Computed values

Within PBEsol, ordered Mg0.25Cd0.25Zn0.5Se (P3m1) is found to have a hole effective mass m_h* harmonically averaged over directions of 0.315 m_0, a G_Hill of 19.45 GPa, a VRH Young's modulus of 52.24 GPa, a C11 of 81.44 GPa and a C12 of 43.51 GPa.
CSY2 (R3m) was studied in GLLB-SC (remark: doubtful), where its hole effective mass m_h* harmonically averaged over directions equals 0.578 m_0.
Al3As3Ga4P4 (R3m) was studied in LDA, where its hole effective mass m_h* harmonically averaged over directions equals 0.221 m_0.
C4Si3Ti (P3m1) was studied in LDA, where its hole effective mass m_h* harmonically averaged over directions equals 0.738 m_0.
ordered Cs1.5Li1.5P (R-3m) was studied in r²SCAN+D3(BJ)-ATM, where its hole effective mass m_h* harmonically averaged over directions equals 2.162 m_0.
Within r²SCAN+D3(BJ)-ATM, ZrS2Br2 (C2/m) is found to have a hole effective mass m_h* harmonically averaged over directions of 2.625 m_0.
Within PBEsol, B5N4P (I-4) is found to have a hole effective mass m_h* harmonically averaged over directions of 0.573 m_0, a G_Hill of 293.0 GPa, a VRH Young's modulus of 668.2 GPa, a C11 of 662.2 GPa and a C12 of 110.6 GPa.
Within r2SCAN, ordered PbS0.25Se0.25Te0.5 (R-3m) (remark: doubtful) is found to have a hole effective mass m_h* harmonically averaged over directions of 0.135 m_0.
Within PBEsol, SnPbHf2O6 (R3m) (remark: doubtful) is found to have a hole effective mass m_h* harmonically averaged over directions of 0.913 m_0.
Ag2BaSeTe (P3m1) was studied in PBEsol, where its hole effective mass m_h* harmonically averaged over directions equals 0.182 m_0.
Within r²SCAN+rVV10, CdS7Zn6 (R3m) is found to have a hole effective mass m_h* harmonically averaged over directions of 0.612 m_0.
Within PBEsol, BaLa4O9Sr2 (R3) (remark: doubtful) is found to have a hole effective mass m_h* harmonically averaged over directions of 1.858 m_0.